DFT results

At the DFT (r2SCAN) level, P on N's site next to a vacancy of N in wurtzite GaN [P63mc] (charge +3) shows a Bader charge of one Ga atom 3.8 Å from the defect center of 1.51 e, a Bader charge of one N atom 4.0 Å from the defect center of -1.60 e, an avg. Bader charge (2 N sites, 4.2 Å from defect center) of -1.58 e and an avg. Bader charge (2 N sites, 4.5 Å from defect center) of -1.59 e.
At the harmonic transition-state theory on rev-vdW-DF2 level, CCHC(C)O(a) → CCHCO(a) + C(a) on the ruthenium (10-15) surface (remark: this method missed its lab check on barriers) shows a log10(k1/s⁻¹), forward step, T = 200 °C of -0.3, a log10(k1/s⁻¹), forward step, T = 300 °C of 2.0, a log10(k1/s⁻¹), forward step, T = 400 °C of 3.7 and a log10 of the reverse rate coefficient in s⁻¹ per surface site at 300 °C, for unit coverages of the reacting species of 3.0.
According to r2SCAN+rVV10, an isolated slab of 4 cation layers cleaved from bulk rutile GeO2 (P42/mnm) along the (110) plane (under -2% biaxial strain, clean surfaces) (remark: not checked against measurements) has an effective coordination number (ECoN) of cation layer 1, counted from the surface (average of the two surfaces) of 5.3 and an effective coordination number (ECoN) of cation layer 2, counted from the surface (average of the two surfaces) of 5.9.
According to DFT (PBEsol), the band of the C-H stretch of CH3 bonded to N (the 3rd highest in wavenumber of 3 such; 3 modes per cell) at the reacting site after the step N-H* + SiMe2(NMe2)2 → N-SiMe(NMe2)2* + CH4 on β-Si3N4(0001) with surface densities of 6.0 nm⁻² for NH2 and 6.0 nm⁻² for NH (1.5 nm² supercell) (remark: not checked against measurements; the product may have lower forms; rough, from few k-points) has an IR intensity per cell summed over both in-plane directions of 240 km/mol.
At the HSE06 on r2SCAN+rVV10 geometries level, RP Ba3Zr2O7 ((001) film at -2% biaxial strain, space group Ccce) (remark: not checked against measurements) shows a calculated Eg of 5.01 eV.
According to transition-state theory on r2SCAN+rVV10, the reaction [C5H7O2]* + Mo(cht)(CO)3 → [C5H7O2]Mo(cht)(CO)2* + CO (Mo(cht)(CO)3 = tricarbonyl(cycloheptatriene)molybdenum) at a full inhibitor layer of acetylacetone (enol) (bound by Hacac + OH* → C5H7O2* + H2O; 3.6 per nm²) on OH-terminated amorphous Al2O3 (7.2 OH nm⁻²) (supercell area 1.11 nm², p_gas = 10 Pa) (remark: not checked against measurements; an unconfirmed saddle; one patch of a glass that a learned potential made; the slab has a lower form; with estimated vibrations) has a kB T² d ln k/dT for the reaction from the adsorbed state at 250 °C of 1.70 eV, a log10 of the prefactor of the reaction from the adsorbed state in s⁻¹ at 250 °C of 11.8, a log k (base 10, k in s⁻¹) for the surface reaction from the adsorbed state at 250 °C of -4.6, a base-10 logarithm of the reverse rate coefficient in s⁻¹ at 250 °C of 10.6 and a log10 γ (γ = reaction probability per collision) at 250 °C of -17.8.
At the rev-vdW-DF2//r2SCAN+rVV10 level, the reaction O-H* + InEt3 → O-InEt2* + C2H6 (first ligand exchange) on hydroxylated rutile SnO2(110) with terminal OH at 4.7 nm⁻² and bridging OH at 4.7 nm⁻² (surface cell area 1.29 nm²) (remark: not checked against measurements; sensitive to the slab's thickness) shows an energy of the separated products relative to the separated reactants, at the best site found of -2.07 eV.
At the ωB97X-D3(BJ) level, the product complex of the gas-phase ligand exchange Cu(acac)2 + AlCl3 → Cu(acac)Cl + Al(acac)Cl2 (doublet; acac: acetylacetonate) shows a net unpaired spin population on the atoms from the first reactant of 0.79.
At the HSE06 on r2SCAN+rVV10 geometries level, gadolinium- and scandium-doped Pca2_1 HfO2 with the two dopants on 3.12% and 3.12% of the cation sites respectively and 1.56% of the O sites vacant for charge compensation (fully relaxed, one Hf30GdScO63 SQS, lowest unconstrained polarization switching pathway found for 32 f.u.) (remark: 4f levels left out) shows a calculated Eg (at the transition state) of 5.04 eV.
At the RPBE level, S substituting for Ti at the coincidence interface of C54 TiSi2(001) with bcc Ta(110) (one solute per 1.18 nm² of interface, 6:15 commensurate surface cells, twist angle 10.7°, in-plane strains of 1.6% and 0.2% in Ta, axes chosen so that a < b < c) (remark: not checked against measurements; an idealized interface, with no sites tried inside the Ta) shows a solute segregation energy to the energetically preferred site from a substitutional site in bulk TiSi2 (negative if bound) of -2.96 eV.
According to r2SCAN+rVV10//rev-vdW-DF2, SiFN(CH3)2* → N(CH3)2* + SiF* on Si-terminated TaSi2(10-12) (remark: the same calculation in rev-vdW-DF2 missed its lab check) has an activation energy (Ea) relative to the adsorbed reactant state of 0.43 eV.
According to optB88-vdW//rev-vdW-DF2, RuCl4 adsorbed on Al-terminated RuAl(100) (remark: the same calculation in rev-vdW-DF2 missed its lab check on binding energies) has an adsorption Gibbs free energy ΔG_ads(T, p) at T = 200 °C and p = 10 Pa, harmonic approximation of -5.51 eV, an adsorption Gibbs free energy ΔG_ads(T, p) at T = 300 °C and p = 10 Pa, harmonic approximation of -5.23 eV and an adsorption Gibbs free energy ΔG_ads(T, p) at T = 400 °C and p = 10 Pa, harmonic approximation of -4.95 eV.
According to RPBE, P on Al's site in B2 NiAl [Pm-3m] (remark: not checked against measurements) has a triply degenerate eigenvalue of the elastic dipole tensor (> 0 for dilatation of the crystal) of -1.8 eV.
According to r2SCAN+rVV10, w-GaN:Sc with Sc at 58.3% of cation sites (0 GPa, Sc28Ga20N48 quasirandom supercell, single configuration) (remark: not checked against measurements) has a piezoelectrically stiffened longitudinal sound velocity along the c axis of 6.68 km s⁻¹.
At the DFT (r2SCAN) level, the N_O defect in amorphous Ga2O3 (charge +1, as N bonded to an O, with O bonded to Ga at 1.88 Å, Ga at 2.11 Å, and N bonded to Ga at 1.96 Å, Ga at 1.98 Å, Ga at 2.05 Å) (remark: a learned potential made the glass) shows an O-N bond length of 1.505 Å, a wavenumber of the highest harmonic normal mode of the defect in a frozen host of 840 1/cm, a Bader partial charge on that oxygen of -0.89 e and a Bader partial charge on that nitrogen of -0.95 e.
At the r2SCAN+rVV10 on rescaled r2SCAN geometries level, diffusion of interstitial oxygen in TaN [P-6m2] (remark: not checked against measurements; a lower path may have been missed) shows a migration barrier for 3D diffusion without ZPE correction of 5.03 eV and a migration energy Em for three-dimensional diffusion including r2SCAN ZPE of 4.97 eV.
According to DFT (r2SCAN), wz-AlN:Mg,Mo with 6.25% Mg and 2.08% Mo as percentages of all cation sites (0 GPa, Al44Mg3MoN48 quasirandom supercell, single configuration) (remark: the same calculation in r2SCAN+rVV10 missed its lab check) has an electromechanical coupling factor kt² of 7.8 %.
At the LAK + Landauer transport level, the Pt-rich antiphase boundary on (1 1 1) with displacement vector 1/2[1 0 0] in fluorite PtAl2 (remark: the same calculation in r2SCAN missed its lab check on pure metals' clean boundaries) shows a specific resistance of 0.862 fΩ m², a mean reflection coefficient for electrons of 44.4 % and an areal Landauer conductance of 0.5149 ×10¹⁵ S/m².
According to DFT (PBEsol), Heusler Rh2CuSn (geometry optimized at the r²SCAN level) has a ⟨vF⟩ of 6.80 ×10⁵ m/s.
At the HSE06 ΔSCF on r2SCAN+rVV10 geometries level, a C atom (in C10H24MoN3; bonded to N and 3 C; one of 2 alike) of the adsorbed product of the step O-H* + Mo(NtBu)2(NMe2)2 → O-Mo(NtBu)2(NMe2)* + HNMe2 on (101) surface of α-cristobalite SiO2 with a single-silanol density of 4.9 nm⁻² (coverage 0.61 × 10¹⁴ cm⁻²) (remark: not checked against measurements; the product may have lower forms) shows a core-level C 1s binding-energy shift (relative to C bonded to N and 3 C in gaseous Mo(NtBu)2(NMe2)2) of 0.24 eV.
According to HSE06 (relaxed in HSE06) + transition-state theory with r2SCAN prefactors, H interstitial in amorphous In-Ga-Zn-O (In:Ga:Zn = 2:1:1) (171-atom model no. 2) (remark: a learned potential made the glass; the activation energy is too high, to judge by measurements) has an activation energy Ea for diffusion of the defect with charge +1 between 100 and 400 °C of 1.17 eV and a lg(D0 / cm² s⁻¹), charge state +1, Arrhenius fit over 100–400 °C of -1.7.
At the r2SCAN on HSE06 geometries level, the Vac(O) defect in hexagonal La2O3 (charge +1, spin 1/2, on the O site with 6 La at a mean 2.73 Å, about D3d symmetry, nucleus: O with 4 La at 2.30 to 2.45 Å, 2.3 Å from the atom with the most spin, mean of 6 alike) (remark: in a test radical the isotropic part was over 25% off the all-electron value) shows an a_iso(¹⁷O) of -4.61 MHz and an A_dip(¹⁷O) (A∥ = A_iso + 2A_dip) of -0.68 MHz.
At the ωB97X-D3(BJ) level, gaseous PHBr2⁺ (doublet, cation of: dibromophosphine) shows a P–H interatomic distance of 1.409 Å, a central atom–ligand distance d(P–Br) of 2.099 Å, a bond angle ∠(Br–P–Br) of 115 ° and a bromine–phosphorus–hydrogen angle of 109 °.
According to r2SCAN-D4//ωB97X-D3(BJ), the gas-phase dissociative electron attachment e⁻ + TiCpF3 → TiF3 + Cp⁻ (remark: not checked against measurements) has an Eth (thermochemical, 0 K) of 1.58 eV.
At the r2SCAN+rVV10 with HSE06 band edges level, Si on As's site in In3AlAs4 [P-43m] (an ordered alloy) (remark: not converged with the cell's size; spin-orbit coupling matters here, and is left out; this method missed its lab check) shows a transition level ε(0/−) measured from the VBM of 0.10 eV and a transition level ε(0/−) measured down from the CBM of 0.94 eV.
At the HISS level, regular zinc-oxygen bond near the interface of amorphous Al2O3 on amorphous InGaZn4O7 (0.2 Å into the amorphous Al2O3 from interface 1, total charge 0, reaction: among the atoms of Zn-O + HF, a step that breaks Zn-O, O-H, O-Al, Al-O, Al-O, Al-O, Al-O and F-H and forms Ga-O, O-Al, O-Al, O-Al, Al-O, Al-F, Al-O, Al-O, Al-O, Al-F, Al-O and O-H) (remark: one path at one site in one model; a more direct path may be much lower; an end point may not be fully relaxed; may include a change elsewhere in the stack; more than one step, with one saddle converged; not checked against measurements) shows an ETS relative to neutral site + HF(g) of 0.65 eV.
At the ωB97M-V/C-PCM//B3LYP-D4 level, the reaction of Ti(OH)2(OOH)(NHTi(OH)3) with H3PO4 in water to give Ti(OH)2(OOH)(OP(O)(OH)2) and Ti(OH)3(NH2) (1 M undissociated species in pure water, implicit solvent only) (remark: checked against only a few measurements) shows a Gibbs free energy change for the reaction at 25 °C of -76.3 kJ/mol.
According to PW6B95-D3(BJ)//ωB97X-D3(BJ), the gas-phase oxidative addition Pt(acac)2 + Si2H6 → Pt(SiH3)2(acac)2 (acac: acetylacetonate) (remark: the same calculation in ωB97M-V missed its lab check on activation energies) has a singlet TS enthalpy relative to isolated reactants (T = 298 K) of 101.6 kJ/mol.
According to ωB97M-V with measured sublimation enthalpies, the reaction Ir(acac)(CO)2(g) + 19/4 O2(g) → Ir(s) + 3 CO2(g) + 4 CO(g) + 7/2 H2O(g) (acac: acetylacetonate) (remark: this method missed its lab check) has a 298 K reaction enthalpy of -18.27 eV.
At the r2SCAN+rVV10 level, the etch step CH3F(g) → CH2 (on 3 W) + F (on 1 W) + H (on 3 W) (CH3F breaking its C-F bond) on bare WC(0001), ending in W (0.88 nm² cell) (remark: the saddle may be that of another motion) shows a r(F-C) at the TS, bond broken of 1.45 Å and a lower bound for the TS imaginary mode (magnitude) of 1091 1/cm.
At the r2SCAN+rVV10 with HSE06 band edges level, the H(O) defect in alpha-SnO (best-case growth conditions for incorporation, μ_H = -0.71 eV and μ_O = -2.93 eV with the elemental standard states as zero) (remark: an unsure finite-size correction; not checked against measurements) shows a defect formation energy ΔHD,q (q = +1, EF = EV) of 1.60 eV and a formation energy with the Fermi level at midgap of 1.74 eV.
At the PBE0-D3(BJ)/SMD//B3LYP-D4 level, aq. ClO⁻ oxidation of SiH(SiH3)2-SiH3 (Si-Si bond, Si cluster model) (+3 explicit H2O, 1 M etchant, 1-step oxidation) (remark: this method missed its lab check) shows a free energy of activation ΔG_act (25 °C, max. rise from reactants or any prior minimum) of 52.1 kJ/mol and a log10 of the Eyring rate constant per bond (s⁻¹) at 25 °C and 1 M etchant of 3.7.